DFT results

| compound | functional | remark | result |
|---|---|---|---|
| GaN channel with an amorphous Al$_{0.9}$Zr$_{0.1}$O$_{1.33}$N$_{0.15}$ dielectric | r2SCAN with hybrid band edges | a learned potential made the glass | valence band discontinuity (barrier for holes) 1.099 eV |
| crystalline Pt$_3$Ag/amorphous Al$_2$O$_3$ gate stack, interfacial oxygen 2 nm⁻² | r2SCAN with HSE06 band edges | a learned potential made the glass; doubtful | Schottky barrier to the valence band 2.702 eV |
| Co$_3$Zr/amorphous HfSiO$_4$ gate stack | r2SCAN with HSE06 band edges | a learned potential made the glass; doubtful | Schottky barrier to the valence band 4.711 eV |
| Zr$_3$Mg/amorphous ZrO$_2$ gate stack | r2SCAN with HSE06 band edges | a learned potential made the glass; doubtful | Schottky barrier to the valence band 4.325 eV |
| Au$_3$Ir/amorphous SiO$_2$ gate stack | r2SCAN with HSE06 band edges | a learned potential made the glass; doubtful | Schottky barrier to the valence band 4.419 eV |
| amorphous Mg0.6Al0.4O1.03N0.11 on GaN | r2SCAN with hybrid band edges | a learned potential made the glass | valence band discontinuity (barrier for holes) 0.864 eV |
| largely disordered BeRe/amorphous Al$_2$O$_3$ gate stack, interfacial oxygen 4.5 nm⁻² | r2SCAN with HSE06 band edges | a learned potential made the glass; doubtful | Schottky barrier to the valence band 4.072 eV |
| 4H-SiC channel with an amorphous Hf$_{0.3}$Si$_{0.7}$O$_2$ dielectric | r2SCAN with hybrid band edges | a learned potential made the glass | valence band discontinuity (barrier for holes) 3.17 eV |
| crystalline TaZrN$_2$/amorphous Al$_2$O$_3$ gate stack, interfacial oxygen 4.5 nm⁻² | r2SCAN with HSE06 band edges | a learned potential made the glass; doubtful | Schottky barrier to the valence band 3.621 eV |
| crystalline W$_3$ZrN$_4$/amorphous HfSiO$_4$ gate stack, interfacial oxygen 2 nm⁻² | r2SCAN with HSE06 band edges | a learned potential made the glass; doubtful | Schottky barrier to the valence band 3.286 eV |
| crystalline Hf$_3$TaN$_4$/amorphous Al$_2$O$_3$ gate stack, interfacial oxygen 2 nm⁻² | r2SCAN with HSE06 band edges | a learned potential made the glass; doubtful | Schottky barrier to the valence band 4.452 eV |
| crystalline Zr3Ti on amorphous HfO2 with 2 O/nm² between them | r2SCAN with HSE06 band edges | a learned potential made the glass; doubtful | Schottky barrier to the valence band 4.392 eV |
| Pt$_3$Zn/amorphous SiO$_2$ gate stack | r2SCAN with HSE06 band edges | a learned potential made the glass; doubtful | Schottky barrier to the valence band 4.537 eV |
| largely disordered CdHf on amorphous HfO2 with 2 O/nm² between them | r2SCAN with HSE06 band edges | a learned potential made the glass; doubtful | Schottky barrier to the valence band 4.361 eV |
| FeSi/amorphous HfO$_2$ gate stack | r2SCAN with HSE06 band edges | a learned potential made the glass; doubtful | Schottky barrier to the valence band 3.703 eV |
| GaN channel with an amorphous Hf$_{0.9}$In$_{0.1}$O$_{1.95}$ dielectric | r2SCAN with hybrid band edges | a learned potential made the glass | valence band discontinuity (barrier for holes) 1.193 eV |